Computed values

ZnScYLa (P4mm) / r²SCAN / mean La Bader volume 35.9 Å³ / mean Y Bader volume 23.0 Å³ / mean Sc Bader volume 17.7 Å³ / mean Zn Bader volume 29.9 Å³
MnCa₂Si₂ (C2/m) / r²SCAN / mean Ca Bader volume 14.6 Å³ / mean Mn Bader volume 17.4 Å³ / mean Si Bader volume 30.7 Å³
TaCuPS₅ (P1̄) / r2SCAN+rVV10 / mean Cu Bader volume 12.8 Å³ / mean Ta Bader volume 12.6 Å³ / mean P Bader volume 10.1 Å³ / mean S Bader volume 26.4 Å³
In₂Pd₈Hf (C2/m) / r²SCAN / mean Hf Bader volume 12.4 Å³ / mean Pd Bader volume 16.8 Å³ / mean In Bader volume 15.3 Å³
YCa₅Te₆ (C2/m) / r2SCAN+rVV10 / mean Ca Bader volume 14.7 Å³ / mean Y Bader volume 17.2 Å³ / mean Te Bader volume 47.2 Å³
CoBa₂LiH₆ (P3̄m1) / r²SCAN / mean Li Bader volume 3.1 Å³ / mean Ba Bader volume 26.2 Å³ / mean Co Bader volume 12.4 Å³ / mean H Bader volume 9.7 Å³
LaPtIn2 (Cmcm) / r²SCAN / mean La Bader volume 23.6 Å³ / mean Pt Bader volume 27.3 Å³ / mean In Bader volume 24.4 Å³
Ac₂PrRb₃Se₆ (C2/m) / r2SCAN+rVV10 / mean Rb Bader volume 29.4 Å³ / mean Pr Bader volume 21.5 Å³ / mean Ac Bader volume 26.1 Å³ / mean Se Bader volume 42.7 Å³
WYO₄ (C2) / r2SCAN+U / mean Y Bader volume 12.0 Å³ / mean W Bader volume 10.5 Å³ / mean O Bader volume 12.7 Å³
Ga₆RuLa (P4/mmm) / r²SCAN / mean La Bader volume 23.0 Å³ / mean Ru Bader volume 20.3 Å³ / mean Ga Bader volume 17.9 Å³
Ga₂AgPdSr (I4̄m2) / r²SCAN / mean Sr Bader volume 19.1 Å³ / mean Pd Bader volume 23.6 Å³ / mean Ag Bader volume 22.6 Å³ / mean Ga Bader volume 19.7 Å³
SnNi₂Ti₂ (Cmmm) / r²SCAN / mean Ti Bader volume 10.8 Å³ / mean Ni Bader volume 15.0 Å³ / mean Sn Bader volume 25.0 Å³
FeTlNa₂F₆ (R3) / r2SCAN+U / mean Na Bader volume 8.3 Å³ / mean Tl Bader volume 29.2 Å³ / mean Fe Bader volume 7.4 Å³ / mean F Bader volume 16.1 Å³
Ni₆ScB₄ (I4̄2m) / r²SCAN / mean Sc Bader volume 9.2 Å³ / mean Ni Bader volume 11.0 Å³ / mean B Bader volume 7.1 Å³
ScFeC2 (P4/nmm) / r²SCAN / mean Sc Bader volume 9.3 Å³ / mean Fe Bader volume 10.3 Å³ / mean C Bader volume 10.9 Å³
GaSiPS (P3m1) / r2SCAN+rVV10 / mean Ga Bader volume 14.6 Å³ / mean Si Bader volume 12.8 Å³ / mean P Bader volume 30.2 Å³ / mean S Bader volume 27.4 Å³